First-principles data

Si-O bond cleavage in the borosilicate glass cluster model Si(OH)3-OB(OH)2 by HF together with H3PO4 in aqueous solution, 3 additional explicit water molecules, 1 M preassociated etchant, associative pathway by ωB97M-V/SMD//B3LYP-D4 (remark: this method missed its lab check; in ωB97M-V/SMD it lies below a neighboring minimum, so is no barrier from that side) -> Gibbs energy of the third transition state relative to the separated reactants (H transfer, 25 °C) 17.9 kJ/mol, Gibbs energy of the fourth transition state relative to the separated reactants (Si-O breaks, 25 °C) 19.8 kJ/mol
inverse spinel dizinc stannate [P4_122], oxygen-site selenium, at the 8d position surrounded by 3 Zn and 1 Sn atoms at 2.04 Å on average by r2SCAN with HSE06 band edges (remark: the host's gap may be too narrow) -> transition level above valence band (+2/+1) 1.06 eV, transition level below conduction band (+2/+1) 2.21 eV, transition level above valence band (+1/0) 1.49 eV, transition level below conduction band (+1/0) 1.79 eV
dissociation of adsorbed C2H6 into C2H5* and H* on Al-terminated Ni2Al3(10-11) by rev-vdW-DF2 (remark: not checked against measurements) -> reaction energy (each species adsorbed separately) -0.45 eV
Cl diffusion along the coincidence interface of Cu(111) with N-terminated wurtzite AlN(000-1), 13:9 surface unit cells, twist angle 13.9°, in-plane strain in AlN of -2.2% and -2.2% by DFT (PBEsol) (remark: the same calculation in r2SCAN missed its lab check; an idealized interface; the cell's two interfaces act on each other across the thin layer) -> energy of the substitutional Cl above the most stable state of Cl there 0.18 eV, energy of the pair of substitutional Cl and a vacancy on Cu sites above the most stable state of Cl there 0.68 eV, energy of the Cl interstitial or interstitialcy above the most stable state of Cl there 0.00 eV
bilayer of GaSe-type Ga2SeTe (Se-Ga-Ga-Te from the bottom) on SnSe2 in AbC AbbA stacking, sites labeled bottom to top, uppercase for anions and lowercase for cations, strained to the same lattice parameter by optB86b-vdW (remark: not checked against measurements; rough, as the gap is nearly or fully closed) -> electrostatic potential step (vacuum above minus below) 480.4 mV, interlayer shear mode of rigid layers 16.3 cm-1, interlayer breathing mode of rigid layers 24.5 cm-1
GaP:Be (F-43m, [Be] = 1.5×10²¹ cm⁻³, 6.25% of the Ga sublattice), neutral dopants in a periodic supercell, undoped r2SCAN lattice parameters, without SOC by TASK on r2SCAN geometries (remark: the same calculation in HSE06 missed its lab check) -> calculated change in the band gap on doping (between the host-like band edges) -0.007 eV
amorphous SiOₓ with x = 1.75 (modelled as Si40O70), reaction Si-Si + HBr → Si-Br + H-Si of one molecule with one Si-Si bond, at one 2.32 Å bond picked for a low transition state, with the attacked Si bonded to 3 O and 1 Si, and the leaving Si to 3 O and 1 Si at angles of 104°, 114° and 115° to the bond by r2SCAN on r2SCAN+rVV10 geometries (remark: the same calculation in r2SCAN+rVV10 missed its lab check on reaction energies; the glass is a bond-switching model; other bonds change too) -> reaction energy (from the free gas and the empty glass, negative if favourable) 0.42 eV
amorphous In-Zn oxide (In:Zn = 1:5), In atom (bonded to 5 O and 1 H; to 5 O without the defect; 1.88 Å from the defect) at interstitial H (charge -1; as H on metal; nearest metals Zn at 1.6 Å, In at 1.9 Å, Zn at 2.2 Å, Zn at 3.1 Å and In at 3.2 Å) by HSE06 on r2SCAN geometries (remark: such values missed their lab check, which had only other elements; a learned potential made the glass; usually not the lowest form at this charge; includes a lasting rearrangement of the glass) -> quadrupole coupling C_Q of ¹¹⁵In 159 MHz
intermediate species in the vapor-phase ligand exchange of TaH2Br3 with AlH3 producing TaH3Br2 and AlH2Br, spin multiplicity 1, containing both the breaking and the forming bonds by ωB97X-D3(BJ) -> Ta-Br distance (bond that the reaction breaks) 2.62 Å, Ta-Br Mayer bond order (bond that the reaction breaks) 0.66, Al-H distance (bond that the reaction breaks) 1.71 Å, Al-H Mayer bond order (bond that the reaction breaks) 0.40, Ta-H distance (bond that the reaction forms) 1.86 Å, Ta-H Mayer bond order (bond that the reaction forms) 0.51
otherwise clean GaN(10-10) surface, reaction NH3(g) + Cl* → NH2* + HCl(g) (exchange with a surface group; the molecule's H atom bonds to the surface group's Cl atom, and the rest of the molecule stays on the surface) at a surface Ga atom, next to an H-covered N atom, in-plane cell area 1.32 nm² by r2SCAN+rVV10 -> Bader charge of the reacting Ga atom at the transition state 1.63 e, Bader charge of the reacting Cl atom at the transition state -0.38 e, Bader charge of the reacting N atom at the transition state -1.25 e, Bader charge of the reacting H atom at the transition state 0.35 e
amorphous gallium zinc oxide with an atomic Ga:Zn ratio of 2:1, O atom (neighbours Ga at 1.87 Å (which has 4 O), Ga at 1.87 Å (4 O), Zn at 1.92 Å (4 O); 3.9 Å from the defect) at an O vacancy (charge 0; the missing O was bonded to 3 Ga; nearest metals Ga at 1.4 Å, Ga at 2.2 Å, Ga at 2.8 Å, Zn at 3.3 Å and Ga at 3.3 Å), smeared by 1 eV, energy axis anchored to the peak position measured for ZnO by r2SCAN with a full core hole (remark: not checked against measurements; a learned potential made the glass) -> peak cross-section of the O K-edge absorption (1st of 3 peaks) 1.26 Mb, peak cross-section of the O K-edge absorption (2nd of 3 peaks) 0.81 Mb, peak cross-section of the O K-edge absorption (3rd of 3 peaks) 0.67 Mb
atomic I adsorbed on Ru(0001) precovered with 1.3 dmpd per nm², 1.59 nm² cell, dmpd: 2,4-dimethylpentadienyl by optB88-vdW//rev-vdW-DF2 (remark: the same calculation in rev-vdW-DF2 missed its lab check on clean surfaces) -> adsorption energy (negative if bound) -3.60 eV
zircon-type ZrSiO4, silicon-site phosphorus, charge -2, spin 1/2, about C1 symmetry, nucleus: O with 1 Si at 1.66 Å and 2 Zr at 2.08 to 2.31 Å, 2.87 Å from the atom with the most spin by PBEsol on HSE06 geometries (remark: this charge is never the stable one) -> isotropic ¹⁷O hyperfine coupling a -14.5 MHz, axial ¹⁷O hyperfine coupling b (A∥ = a + 2b) -1.54 MHz, net spin on the atom (in its Voronoi cell) 0.015 electrons
clean TiC(100), ordered monolayer of the thiol C12H26S (R-SH → RS* + ½ H2, R = dodecyl) by BEEF-vdW on rev-vdW-DF2 geometries (remark: this kind of calculation missed its lab check) -> packing density with the lowest energy per molecule (out of 3.57, 4.29 and 5.36) 3.57 molecules/nm²
amorphous Si2N2O terminated with 1.7 NH2, 3.4 OH and 3.4 NH groups per nm², etch step (*O)2Si(OH)2 + H2O(g) → (*O)Si(OH)3 + *OH (H2O breaking the Si-O back bond, with a neighbouring group of the surface as the proton's relay; once the site has reacted with 1 H2O), initial coordination shell of the reacting Si: 4 O at 1.60, 1.63, 1.63 and 1.63 Å, scissile bond 1.63 Å, supercell area 1.18 nm² by r2SCAN+rVV10 (remark: one patch of a glass that a learned potential made; one site of one small amorphous model; the surface is metastable, as it has a lower form) -> highest occupied level of the slab (before the step, relative to vacuum) -5.88 eV, lowest unoccupied level of the slab (before the step, relative to vacuum) -1.40 eV
TiN(100) slab, bare before N was replaced by 3 Cl at 2.8 per nm², recoil ejection of Ti from the surface, surface-normal outward recoil, E_r = 9.7 eV, Ti with 1 Ti-N / 4 Ti-Cl bonds to the surface, 0.48 Å below the topmost atom, lateral cell 0.71 nm², 0 K, one trajectory by r2SCAN molecular dynamics -> magnetic moment within the Ti's atomic spheres (at 83.67 fs) 2.30 μB, magnetic moment within the Ti's atomic spheres (at 106.13 fs) 2.43 μB, magnetic moment within the Ti's atomic spheres (at 131.39 fs) 2.42 μB, magnetic moment within the Ti's atomic spheres (at 159.46 fs) 2.42 μB
magnesium difluoride [P4_2/mnm], rutile structure, uniaxial tensile stress along [110] by r2SCAN meta-GGA (remark: past the first instability in r2SCAN) -> true tensile stress (at 10% tensile strain) 13.8 GPa, true tensile stress (at 12.5% tensile strain) 15.0 GPa, true tensile stress (at 15% tensile strain) 15.4 GPa, true tensile stress (at 17.5% tensile strain) 14.9 GPa
Ta at the Σ9 (114)[1-10] symmetric tilt grain boundary in fcc Ir, one solute atom per 1.25 nm² by RPBE (remark: only its sign in r2SCAN was checked against measurements; the parted cell's thin grains changed as it relaxed) -> Rice-Wang change in the work of separation per solute atom (negative if embrittling) (solute at its most stable site on either fracture surface) 0.10 eV
gas-phase dissociative electron attachment e⁻ + VH(vinyl)3 → VH(vinyl)2 + C2H3⁻ by CCSD(T)//ωB97X-D3(BJ) (remark: not checked against measurements; some of this molecule's thresholds have a large triples correction) -> thermochemical threshold energy at 0 K 1.72 eV
bond scission step AlCl3* → AlCl2* + Cl* on the Al/Ir-terminated (110) facet of IrAl decorated with Al adatoms at 3.9 nm⁻², periodic surface cell of 1.02 square nanometres by rev-vdW-DF2 -> Al-Cl distance in the transition state (breaking bond) 2.63 Å, magnitude of the transition state's imaginary frequency (rigid slab) 95 cm-1, net Bader charge on the adsorbate in the transition state -1.28 e, zero-point correction to the forward barrier -0.03 eV
the reactant complex of the gas-phase ligand exchange Al(CH3)F2 + Al(CH3)3 → Al(CH3)2F + Al(CH3)2F, singlet by ωB97X-D3(BJ) -> Al-F distance (bond that the reaction breaks) 1.66 Å, Al-F Mayer bond order (bond that the reaction breaks) 1.08, Al-C distance (bond that the reaction breaks) 2.16 Å, Al-C Mayer bond order (bond that the reaction breaks) 0.54, Al-C distance (bond that the reaction forms) 2.06 Å, Al-C Mayer bond order (bond that the reaction forms) 0.67
amorphous In-Ga-Zn-O (In:Ga:Zn = 2:1:3), O atom (bonded to 1 In and 3 Zn; to 1 In and 2 Zn without the defect; 3.05 Å from the defect) at interstitial H (charge -1; as H on metal; nearest metals Zn at 1.5 Å, Zn at 1.8 Å, Zn at 1.9 Å, Zn at 2.9 Å and Zn at 3.4 Å) by LAK on r2SCAN geometries (remark: such values missed their lab check; a learned potential made the glass; usually not the lowest form at this charge; includes a lasting rearrangement of the glass) -> quadrupole coupling C_Q of ¹⁷O 3.05 MHz
the reaction SiIOCH3* → CH3O* + SiI* on Si-terminated HfSi(210) (axes b < c < a) by RPBE//rev-vdW-DF2 -> activation barrier from the adsorbed reactant 0.50 eV
bare (10-10) facet of hexagonal wurtzite ZnO, N atom (in C4H10N; bonded to 2 C, and to 2 Zn of the surface) of the adsorbed product of the step SiH2(NEt2)2 → SiH2(NEt2)* + NEt2*, surface concentration Γ = 0.75 nm⁻² by HSE06 ΔSCF on r2SCAN+rVV10 geometries (remark: its lab check passed, but had no case like this; the product may have lower forms) -> core-level N 1s binding energy (from the vacuum level of the adsorbate-free surface, calibrated to one measured line) 403.15 eV
Si2H6* → SiH3SiH2* + H* on acac-precovered Mo(110) (2.3 acac/nm²), 1.75 nm² cell, acac: acetylacetonate by harmonic transition-state theory on optB88-vdW//rev-vdW-DF2 (remark: the same calculation in rev-vdW-DF2 missed its lab check on clean surfaces' barriers; it may split as it lands; the layer has a lower arrangement that the search missed; further bonds break past the saddle) -> log10 of the forward rate constant in s⁻¹ (200 °C) 13.0, log10 of the forward rate constant in s⁻¹ (300 °C) 13.0, log10 of the forward rate constant in s⁻¹ (400 °C) 13.0
OH-terminated α-Al2O3(0001) with a bridging-OH coverage of 15.3 per nm², reaction O-H* + MoOCl4 → O-MoOCl3* + HCl (first ligand exchange), 1.37 nm² simulation cell by RPBE//r2SCAN+rVV10 (remark: r2SCAN+rVV10 missed its lab check on barriers; a lower path may exist; the path ends above the lowest product, and the step's own rise may be far lower) -> overall barrier (largest rise from any state to a later one, desorption included) 1.02 eV
AlN(10-10), with one NH2 on each top Al and one H on each top N, gain peak (mostly the symmetric N-H stretch of weakly hydrogen-bonded NH2 bonded to Al; the lower in wavenumber of 2 such) in the infrared difference spectrum (after less before, reacting groups only, field normal to the surface, 20 cm-1 line width) of the step N-H* + MoO2Cl2 → N-MoO2Cl* + HCl, 0.9 nm² cell by r2SCAN+rVV10 (remark: not checked against measurements; the product may have lower forms) -> infrared intensity gained (per cell, as that of one line of the same height) 3.4 km/mol
rutile titanium(IV) oxide [P4_2/mnm], titanium-site molybdenum, charge 0, spin 1, about C2h symmetry, nucleus: Ti with 6 O at 1.89 to 2.00 Å, 2.97 Å from the atom with the most spin, mean of 2 alike by r2SCAN on HSE06 geometries (remark: hardly checked against measurements for such a metal; in a test radical the isotropic part was over 25% off the all-electron value) -> isotropic ⁴⁷Ti hyperfine coupling a -3.32 MHz, axial ⁴⁷Ti hyperfine coupling b (A∥ = a + 2b) 0.08 MHz
In on Hf's site near the interface of amorphous HfO2 on amorphous InGa3Zn2O8, 1.8 Å into the amorphous HfO2 from interface 1, at a site bonded to 6 O by HISS (remark: one site in one model; a metastable level in HSE06; involves a charge at which the stack's own anions bond to each other; the same calculation in HSE06 missed its lab check) -> transition level above valence band of amorphous InGa3Zn2O8 (+1/0) 2.59 eV
reaction Al(iPr-amd)(CH3)2* → Al(iPr-amd)(CH3)* + CH3* on Al/Cu-terminated η2-CuAl(001) (axes b < c < a), iPr-amd: N,N'-diisopropylacetamidinate by harmonic transition-state theory on rev-vdW-DF2 (remark: this method missed its lab check on barriers) -> log10 of the forward rate constant in s⁻¹ (200 °C) 12.8, log10 of the forward rate constant in s⁻¹ (300 °C) 13.1, log10 of the forward rate constant in s⁻¹ (400 °C) 13.1, log10 of the backward rate constant in s⁻¹ (300 °C, per site at unit coverages) 3.9, log10 of the reaction probability per collision from the gas (300 °C) 0.0
amorphous In-Ga-Zn-O (In:Ga:Zn = 3:2:1), In atom (bonded to 5 O; 3.81 Å from the defect) at interstitial H (charge -1; as H on metal; nearest metals Zn at 1.7 Å, In at 1.8 Å, In at 2.6 Å, In at 3.3 Å and Ga at 3.7 Å) by HSE06 on r2SCAN geometries (remark: such values missed their lab check, which had only other elements; a learned potential made the glass; usually not the lowest form at this charge) -> quadrupole coupling C_Q of ¹¹⁵In 210 MHz
ordered Hf0.5Zr0.5O2 [Pc], complex formed by hafnium-site tungsten and a zirconium vacancy, polar orthorhombic phase, Hf and Zr in alternate (001) planes, charge -1, spin 1/2, about C1 symmetry, nucleus: O with 1 Hf at 2.12 Å, 1 Zr at 2.13 Å and 1 O at 2.22 Å, with the most spin by r2SCAN on HSE06 geometries (remark: this charge is never the stable one; in a test radical the isotropic part was over 25% off the all-electron value) -> isotropic ¹⁷O hyperfine coupling a -93.0 MHz, axial ¹⁷O hyperfine coupling b (A∥ = a + 2b) -119 MHz